Crystal & Case & Method & Remark & Transition level below conduction band (0/-1) [eV] & Transition level above valence band (0/-1) [eV] \\
\hline
N on O's site in amorphous InGaZnO4 of low density (5.53 g/cm³) & at an O site originally bonded to Ga at 1.87 Å, In at 2.11 Å, In at 2.24 Å, In at 2.42 Å & HSE06 (relaxed in HSE06) & a learned potential made the glass; not checked against measurements, and a related check on crystals missed; one site in one model & 1.09 & 1.40 \\